| formula | space group | method | isotropic shear modulus μ (Hill approximation) [GPa] | Hill-averaged Young's modulus [GPa] | Poisson's ratio (Voigt–Reuss–Hill average) | isotropic aggregate V_P [km/s] | polycrystalline transverse sound velocity [km/s] | Debye characteristic temperature from elastic data [K] |
|---|---|---|---|---|---|---|---|---|
| Mg7Zn2Al2 | C2/m | MACE-MPA-0 (machine-learned potential) | 16.13 | 43.23 | 0.340 | 5.000 | 2.461 | 302.5 |